DFT (r2SCAN) predicts that La2AgN2O in No. 12 (remark: doubtful: it includes the strain energy of another functional's geometry) has a formation energy of -1.44 eV/atom.
optB88-vdW predicts that LuTe in No. 187 has a formation energy of -1.12 eV/atom.
DFT (r2SCAN) gives Sc2AuGa3 in No. 156 a formation energy of -0.75 eV/atom.
MACE-MPA-0 (machine-learned potential) predicts that CdNi4Ga3 in No. 166 has a formation energy of -0.26 eV/atom.
hybrid DFT (HSE06) predicts that Eu2H3F in No. 164 has a formation energy of -1.38 eV/atom.
MS0 gives AgPd5AlGa in No. 107 a formation energy of -0.57 eV/atom.
MS-PBEl gives Pb7S5Se2 in No. 12 (remark: doubtful: it includes the strain energy of another functional's geometry) a formation energy of -0.46 eV/atom.
r²SCAN+D4 gives KHg2Cl5 in No. 71 (remark: doubtful: it includes the strain energy of another functional's geometry) a formation energy of -1.07 eV/atom.
MACE-MPA-0 (machine-learned potential) gives Ni7AuAl4 in Pm a formation energy of -0.47 eV/atom.
BLYP predicts that HfFeHg4 in F-43m (remark: doubtful: it includes the strain energy of another functional's geometry) has a formation energy of 1.02 eV/atom.
DFT (PBEsol) gives HfMn2Ga5 in No. 139 (spins ferromagnetic) a formation energy of -0.30 eV/atom.
DFT (r2SCAN) gives Sn4HgS5 in No. 166 a formation energy of -0.33 eV/atom.
DFT (r2SCAN) predicts that Mn2V3GaS8 in No. 166 (remark: not the ground state) has a formation energy of -1.11 eV/atom.
MS-PBEl predicts that ZrScCu in No. 129 (remark: doubtful: it includes the strain energy of another functional's geometry) has a formation energy of -0.14 eV/atom.
optB88-vdW predicts that Ti3Ag3Au in No. 63 (Cmcm order with 56% unlike pairs) (remark: doubtful: it includes the strain energy of another functional's geometry) has a formation energy of -0.11 eV/atom.
DFT (r2SCAN) predicts that Y3GaSe2 in No. 15 has a formation energy of -1.67 eV/atom.
r²SCAN+rVV10 predicts that SnSi3O6 in No. 146 has a formation energy of -1.90 eV/atom.
BEEF-vdW gives Nb2GaAl3 in No. 166 a formation energy of -0.26 eV/atom.
DFT (r2SCAN) predicts that Ta2Ag9Ni in No. 139 (I4/mmm order with 67% unlike pairs) has a formation energy of 0.53 eV/atom.
DFT (r2SCAN) predicts that SrP in No. 12 has a formation energy of -1.04 eV/atom.
MS0 gives SnPbSSe in Pmmn a formation energy of -0.40 eV/atom.
DFT (r2SCAN) predicts that Mo3NbCN3 in No. 38 has a formation energy of -0.42 eV/atom.
RPA@r²SCAN gives Mo2GaC in No. 166 a formation energy of -0.05 eV/atom.
DFT (PBEsol) gives Fe2PtGa3 in No. 123 a formation energy of -0.27 eV/atom.